HfZr3Ru4 in R-3m; DFT (r2SCAN); formation energy per atom: -0.76 eV/atom
Ge2S3I2 in P-3, trigonal; r2SCAN+rVV10; average volume per atom: 32.7 Å^3/atom